Compound & Symmetry & System & Functional & Remark & Result & measured \\
\hline
ilmenite-type manganese metastannate & #148 & - & r2SCAN & - & formation energy -1.87 eV per atom & - \\
rutile niobium(IV) oxide & #136 & spin polarization neglected & r2SCAN & - & bulk modulus 255 GPa & NbO2 (phase not stated): bulk modulus = 236 GPa (298 K, adiabatic) \\
trigonal CaZn$_2$N$_2$(0001) & #164 & - & r2SCAN+rVV10 & about 0.6 eV less on a face of like energy & semilocal electron affinity 2.77 eV; semilocal ionisation energy 4.03 eV & - \\
hexagonal BiAuO$_2$ & #194 & - & r2SCAN & - & formation energy -0.65 eV per atom & - \\